Simulation summary

compound & symmetry & system & theory & remark & formation energy above that of the most favorable N site, at the Re-rich extreme where the formation energy of a native defect falls to zero [eV] & formation energy above that of the most favorable N site, at the Al-rich extreme where the formation energy of a native defect falls to zero [eV] & formation energy above that of the most favorable N site, for chemical potentials at the middle of their allowed range [eV] \\
\hline
Re₂Al & I4/mmm, tetragonal & off-center N_Re & RPBE & not checked against measurements & 1.64 & 0.77 & 1.21 \\